First-principles data

Compound  Symmetry  Method  Remark  Electronic DOS in a window of about ±0.2 eV centered on the Fermi energy [states/eV per atom]
GaAlBi2  P3m1  GGA-PBE  doubtful  0.034